1. CH₂C(C)CCH_ads → CH₂CC_ads + CHC_ads step on the Ru/Si-terminated surface of CsCl-type RuSi(110): r2SCAN+rVV10//rev-vdW-DF2 (remark: not checked against measurements) reaction energy relative to isolated adsorbed species, without coadsorbate interactions 0.21 eV
2. Si(001)-(2×1) with no spectator adsorbates around the reaction site, reaction PHC(CH3)3* → PC(CH3)3* + H* (decomposition of an adsorbed fragment; the group's H moves to a surface Si atom that is three or more bonds from its site, and its P atom bonds to a surface Si atom that is two bonds from its site) at the two atoms of one dimer (Si-PHC(CH3)3 and Si-H), A = 2.36 nm² per surface cell: HSE06-D3(BJ)//r2SCAN+rVV10 (remark: not checked against measurements) energy of the products relative to the reactants -0.27 eV, reaction energy to the product at the most stable site found -0.57 eV
3. decomposition of surface-bound SiHI to surface-bound SiH and iodine adatom on Mo(321): r2SCAN+rVV10//rev-vdW-DF2 (remark: not checked against measurements) reaction energy relative to isolated adsorbed species, without coadsorbate interactions -2.23 eV
4. ZnF₂ (110), ligand transfer F* + AlCl(CH3)2 → Cl* + AlF(CH3)2, which hands Cl to a top Zn atom (originally bonded to 5 F), surface area of 1.65 nm² per cell: ωB97M-V//r2SCAN+rVV10 (remark: not checked against measurements; the product has a lower form) energy of reaction between the separated reactants and the separated products 0.12 eV, product desorption energy 1.90 eV
5. clean W(110) surface, reaction MoCl5 → MoCl5* (between the inhibitors) at a full inhibitor layer of iodoethane (bound by EtI → C2H4* + I* + ½ H2; 2.7 per nm²), A = 1.48 nm² per cell: rev-vdW-DF2//r2SCAN+rVV10 (remark: not checked against measurements; the inhibitors move aside, over an unknown barrier) reaction energy with the products still adsorbed, referenced to the separated reactants -2.22 eV
6. H loss from SiH₃* to give SiH₂* and H* on the Si-terminated (10-11) facet of hexagonal-phase MoSi₂: optB88-vdW//rev-vdW-DF2 (remark: not checked against measurements) reaction energy relative to isolated adsorbed species, without coadsorbate interactions -0.33 eV
7. surface decomposition of CH₃F* to CH₃* + F* on the Al termination of θ-CuAl₂(001): optB88-vdW//rev-vdW-DF2 (remark: not checked against measurements) reaction energy relative to isolated adsorbed species, without coadsorbate interactions -2.56 eV
8. the reaction HfI* + H* → Hf* + HI* on Si-terminated HfSi(210) (axes b < c < a): rev-vdW-DF2 (remark: this method puts whole depositions too far uphill) reaction energy relative to isolated adsorbed species, without coadsorbate interactions 2.28 eV